Calculated properties

According to HISS, La on Zr's site in monoclinic ZrO2 in P21/c (net spin 3 μB at charge +2 and 2 μB at charge +1) (remark: the same atoms are lower as another defect) has a ΔQ (+2/+1) of 2.89 amu^½ Å and a peak atomic displacement for the +2/+1 charge-state pair of 0.17 Å.
According to r2SCAN, Ge diffusing by the vacancy mechanism in orthorhombic TiSi in Pnma (on Si's site, paired with a vacancy of Si, axes b < c < a) has a Bader charge on Ge in the most stable configuration of -1.44 e, a Ge magnetic moment in the lowest-energy configuration of 0.02 μ_B, a ΔV_rel (ground state) of -1.5 Å³, a shortest Ge-Si distance in the lowest-energy state of 2.42 Å and a shortest Ge-Ti distance in the lowest-energy state of 2.56 Å.
According to r2SCAN+rVV10, Mo(C₆H₆)₂/RuO₂(110), clean surface (coverage 0.85 per nm², intact) (remark: this method missed its lab check; partly dissociated, with a bond stretched by over 18%; the slab's magnetism is unchecked; the slab's magnetism is probably much exaggerated; at best metastable, as a reacted form is lower in r2SCAN+rVV10) has an E_slab+ads − E_slab − E_ads,free of -2.65 eV.
According to DD-PBE0 on HSE06 geometries, a complex of a substitutional Si impurity at the Hf site and a substitutional Sc impurity at the Hf site in monoclinic HfO₂ in P2₁/c (charge -2, spin 1/2, about C1 symmetry) has a total spin population on the Hf atoms of 0.04 electrons, a total spin population on the O atoms of 0.35 electrons, a total spin population on the Sc atoms of 0.00 electrons and a total spin population on the Si atoms of 0.61 electrons.
According to HSE06, Au on Si's site next to Te on Si's site in diamond cubic Si in Fd-3m (charge +1, spin 1, about C3v symmetry, nucleus: Si with 4 Si at 2.34 to 2.36 Å, 3.86 Å from the atom with the most spin, mean of 6 alike) (remark: the ground state is unsure; the isotropic part lacks core polarization) has an isotropic hyperfine constant a(²⁹Si) of -6.48 MHz and an anisotropic part b of the silicon-29 hyperfine interaction (where A∥ = a + 2b) of -2.16 MHz.
At the one-shot HSE06 on r2SCAN+rVV10 orbitals and geometries level, a free-standing α-Al₂O₃(011̄2) slab (corundum, R3̄c) with 8 cation layers (indexed on a 4.8 × 4.8 × 13.0 Å cell, with 1 × (3 O replaced by 2 N) on each face per 24 Å² cell) (remark: this method missed its lab check; the k-mesh can miss a band edge) shows a mean bulk-based ionization potential (IP) of the top and bottom surfaces of 8.27 eV.
At the transition-state theory on RPBE//r2SCAN+rVV10 level, the reaction AlCl3(g) → AlCl2* + Cl* (dissociative adsorption) at two bonded surface atoms (bare Ge and bare Ge) on H-covered Ge(110) surface, apart from the reacting sites (1.36 nm² cell) (remark: r2SCAN+rVV10 missed its lab check on barriers) shows a log10 k_ads→TS (k in s⁻¹) at 300 °C of 10.6, a log10 k_ads→TS (k in s⁻¹) at 400 °C of 11.0 and a log10 k_ads→TS (k in s⁻¹) at 500 °C of 11.2.
According to PBEsol, diffusion of the pair of substitutional W and a vacancy on Si sites along the (113) twin boundary in C54 TiSi2 (with a the shortest axis and c the longest) (remark: not checked against measurements) has a defect segregation energy with respect to bulk TiSi₂ (negative = bound) of -2.78 eV.
At the r2SCAN+rVV10 level, the band of the rock of CH3 bonded to O (4 modes per cell) at the reacting site after the step O-Hf(OMe)3* + H2O → O-Hf(OH)(OMe)2* + MeOH (earlier: Hf(OMe)4 monomer binds at O-H and loses OMe as MeOH) on α-cristobalite SiO₂(101) with a single-silanol density of 4.9 nm⁻² (1.6 nm² cell) (remark: such values missed their lab check in r2SCAN+rVV10; the product may have lower forms) shows a position of the band's lowest-lying mode in the harmonic approximation of 1175 cm⁻¹ and a highest harmonic normal-mode frequency within the band of 1184 cm⁻¹.
According to harmonic transition-state theory on RPBE//rev-vdW-DF2, the reaction Si₂H₆* + Cl* → SiH₃SiH₂* + HCl* on Si-terminated TaSi₂(101̄2) precovered with 9.2 Cl per nm² (1.53 nm² cell) (remark: the surface itself rearranges; the layer rearranges into a lower form than its reference; it may split as it lands; the layer rearranges into a higher form than its reference, and a lower one may exist; an adsorbed state may be short-lived; the layer has a lower arrangement that the search missed; the barrier may be too high, as the path starts above the reactants' lowest state; may include a further rebuilding of the surface; the layer is metastable) has a log10 of the forward rate constant in s⁻¹ at 200 °C, per site at unit coverages of -25.2, a log10 of the forward rate constant in s⁻¹ at 300 °C, per site at unit coverages of -18.8 and a log10 of the forward rate constant in s⁻¹ at 400 °C, per site at unit coverages of -14.3.
According to r2SCAN+rVV10, XeF₂/bixbyite-Y₂O₃(111) (clean surface) (coverage 0.52 per nm², intact) (remark: not checked against measurements; at best metastable, as a reacted form is lower in r2SCAN+rVV10) has an E_slab+ads − E_slab − E_ads,free of -0.52 eV.
At the HSE06 on r2SCAN+rVV10 geometries level, AlN:Ca,Zr (16.7 and 16.7 cat%, respectively), layered hexagonal structure with the layers fixed flat (clamped to the wurtzite phase's (0001) plane at +3% biaxial strain, one quasi-random Al32Ca8Zr8N48 cell) (remark: not checked against measurements) shows an energy relative to the wz film of 150.9 meV per formula unit.
At the HSE06 level, a single Au adatom on a free-standing WSe₂ (2H) monolayer at 2% biaxial compression (remark: a charge is only barely stable; such values missed their lab check) shows a (+/0) level relative to the valence band maximum of 0.10 eV, a (+/0) level's depth below the conduction band minimum of 2.05 eV and a (+1/0) transition level referenced to vacuum of -5.30 eV.
According to r2SCAN on r2SCAN+rVV10 geometries, a surface Mg atom (bonded to 5 O, and to N of the adsorbate; 0.1 Å above the adsorbate-free surface's top heavy atom; one of 2 alike) beside intact adsorbed SiH2(NHtBu)2 on clean MgO(100) surface (coverage 0.71 per nm²) has a Bader charge on Mg in the ground state of 1.68 e and a QTAIM charge of Mg in the presence of the core hole, including the hole's charge of 2.26 e.
At the r2SCAN level, wz-AlN:Zn,Si with 16.7% Zn and 16.7% Si as percentages of all cation sites ((0001) film at -1% biaxial strain, one quasi-random Al32Zn8Si8N48 cell, uniform polarization reversal through the layered hexagonal structure) (remark: not checked against measurements) shows a ΔE_sw (switching barrier) of 571.0 meV per formula unit, an energy difference between the reversed and initial states at fixed dopant positions of 0.2 meV per formula unit and a spontaneous polarization P_s (half the switched charge along c) of 142.2 μC/cm².
At the RPBE//rev-vdW-DF2 level, CH₃NHCH(a) → CH₃NHC(a) + H(a) on CoSi₂(110)-Co/Si shows an intrinsic activation energy of the surface step, from the adsorbed reactant of 0.87 eV.
According to rev-vdW-DF2, an ordered monolayer of the amine C6H7N (R-NH2 → RNH2*, R = phenyl) on bare wurtzite ZnO(10-10) (2.98 molecules per nm², 1 per cell) (remark: not checked against measurements) has a monolayer formation energy per molecule from the uncoated substrate and the vapor (negative values favorable) of -1.65 eV and a SAM formation energy per area vs the unfunctionalized surface and gas-phase precursor (favorable when negative) of -4.9 eV/nm².
According to r2SCAN+rVV10//rev-vdW-DF2, the reaction Ir(CH2CHCHCH2)(Cp)* → Ir(CH2CHCCH2)(Cp)* + H* on Ir(111) precovered with 7.4 O per nm² (1.61 nm² cell) (remark: the same calculation in rev-vdW-DF2 missed its lab check on clean surfaces' barriers; any barrier to entering the layer is left out) has an E_a,app (from the gas-phase reactant) of -0.90 eV.
At the r2SCAN+rVV10 level, initially bare Mo(211), after adsorbing 4.1 Br per nm² (0.97 nm² cell) (remark: from a provisional projection; r2SCAN+rVV10's magnetism here may be an artefact) shows a mean Br-Mo ICOHP for added Br bonded to 2 Mo of -2.58 eV and an ICOBI-derived mean bond order of Br–Mo bonds formed by added Br having 2 Mo in the first coordination shell of 0.42.
According to PBEsol at r2SCAN's lattice, a complex of an interstitial Be atom and a substitutional Fe impurity at the Ga site in wurtzite GaN in P6₃mc (charge +2, Cs symmetry, local vibrational mode: the 3rd highest of 5, in a phonon gap) (remark: its lab check passed, but had no case like this) has a harmonic vibrational wavenumber of 467 cm⁻¹.
According to HSE06 ΔSCF on r2SCAN+rVV10 geometries, an O atom (in C2H7O3Ti; bonded to C and Ti) of the adsorbed product of the step O-Ti(OMe)3* + H2O → O-Ti(OH)(OMe)2* + MeOH (earlier: Ti(OMe)4 monomer binds at O-H and loses OMe as MeOH) on OH-terminated anatase TiO₂(001) (4.7 terminal OH nm⁻²) (coverage 0.78 per nm²) (remark: not checked against measurements; the real surface's full reconstruction is left out; the product may have lower forms) has a core-level O 1s binding-energy shift (relative to O bonded to C and Ti in gaseous Ti(OMe)4) of -0.09 eV.
At the r2SCAN level, an O atom (bonded to 2 Ga; 2.51 Å from the defect) at interstitial H (charge -1; as H on metal; nearest metals Ga at 1.6 Å, Ga at 2.5 Å, Ga at 2.9 Å, Ga at 3.0 Å and Ga at 3.2 Å) in amorphous ternary oxide containing gallium and zinc in a mole ratio of 2 to 1 (remark: not checked against measurements; a learned potential made the glass; usually not the lowest form at this charge; without the cell's charged background, about 0.2 eV higher per unit of positive charge; with the core hole its sign may differ) shows an O 1s XPS binding energy shift (initial-state approximation) referenced to the mean of all O sites in the defect-free film of -1.05 eV and an initial-state oxygen 1s core-electron binding energy minus that of the same atom without the defect of -0.21 eV.
At the RPBE//rev-vdW-DF2 level, the reaction N2H4* → 2 NH2* on Ru(0001) precovered with 1.9 chd per nm² (1.59 nm² cell, chd: 1,3-cyclohexadiene) (remark: not checked against measurements) shows a surface reaction energy ΔE, each adsorbate in its own cell of -1.80 eV.
According to LAK on r2SCAN geometries, fluorine-doped In₂O₃ (Ia-3) containing 4.8×10²⁰ cm⁻³ of substitutional F_O (1.04% of that sublattice) (periodic array of neutral dopants, at the undoped r2SCAN lattice, no spin-orbit coupling) (remark: not checked against measurements) has a band velocity at the Fermi surface normalized to the undoped band's (corrected for the dopant array's band folding) of 1, a spectral weight retained by the unfolded band at E_F of 99 %, a F-projected weight of the band at E_F of 0.3 % and a contribution of the replaced host atom to the band at the Fermi surface before doping of 0.4 %.
At the DD-PBE0 on HSE06 geometries level, a complex of a substitutional Ti impurity at the Al site and a substitutional Sc impurity at the Al site in 2H-AlN (charge 0, spin 1/2, about Cs symmetry, nucleus: Sc with 4 N at 2.03 to 2.09 Å, part of the defect, 3.12 Å from the atom with the most spin) (remark: not checked against measurements) shows an eQV_zz/h at the ⁴⁵Sc nucleus of -12.1 MHz.
According to LAK on r2SCAN geometries, an In atom (bonded to 6 O at 2.05 to 2.55 Å) in amorphous indium gallium zinc oxide with an atomic ratio of In:Ga:Zn = 3:2:1 (defect-free, quenched sample 6) (remark: such values missed their lab check, which had only other elements; a learned potential made the glass; the sign means little, as η is near 1) has a ¹¹⁵In C_Q of 277 MHz.
At the HSE06 ΔSCF on r2SCAN geometries level, a complex of a substitutional Sr impurity at the La site and a substitutional Hf impurity at the Al site in rhombohedral perovskite LaAlO₃ (charge 0, atom: Hf with 6 O at 2.00 to 2.03 Å, part of the defect) (remark: such values missed their lab check, which had only other elements; the frozen core may make Hf's shifts 10 to 20% too large) shows a Hf 4f core-level binding energy shift relative to substitutional Hf on the Al site in charge state +1 of -0.14 eV.
At the rev-vdW-DF2//r2SCAN+rVV10 level, the removal of one surface atom as H2O(g) on initially bare (110)-oriented rutile SnO₂ after a surface uptake of 2.3 × 10¹⁴ HBr/cm² (1.29 nm² cell) (remark: not checked against measurements; an upper bound; sensitive to the slab's thickness) shows a removal energy of the most easily removed site found, with surface species providing any ligands of 3.34 eV.
According to r2SCAN on HSE06 geometries, a substitutional Cu impurity at the B site in c-BN (charge -1, spin 1/2, about Cs symmetry, nucleus: Cu with 4 N at 1.81 to 1.82 Å, part of the defect and with the most spin) has a N↑ − N↓ in the atom's Voronoi cell of 0.517 electrons.
According to PBEsol on HSE06 geometries, a substitutional Cu impurity at the La site in hexagonal La₂O₃ (charge +1, spin 1/2, about C1 symmetry, nucleus: Cu with 4 O at 1.84 to 1.88 Å and 2 La at 3.21 Å, part of the defect, 3.65 Å from the atom with the most spin) (remark: not checked against measurements; a lower, rearranged state exists) has a nuclear quadrupole coupling constant e²qQ/h of ⁶³Cu of 53.0 MHz.
At the PBEsol level, polar orthorhombic (Pca21) ZrO₂ with La on 9.38% of the cation sites and V on 9.38% of the cation sites (stress-free, one quasi-random Zr26La3V3O64 cell, uniform polarization reversal with oxygen crossing the cation planes, through Pbcm) (remark: not checked against measurements; the polar phase is strongly distorted) shows a ΔE_sw (switching barrier) of 95.5 meV per formula unit, an energy difference between the reversed and initial states at fixed dopant positions of 17.5 meV per formula unit and a spontaneous polarization P_s (half the switched charge along c) of 83.2 μC/cm².
At the rev-vdW-DF2 level, the reaction NiCl* → Ni* + Cl* on Si-terminated NiSi2(111) precovered with 15.6 Ni per nm² (1.15 nm² cell) (remark: this method missed its lab check on clean surfaces' barriers; the saddle has no imaginary mode on a rigid slab) shows an intrinsic activation energy of the surface step, from the adsorbed reactant of 0.75 eV and a reverse barrier referenced to the products adsorbed separately of 0.14 eV.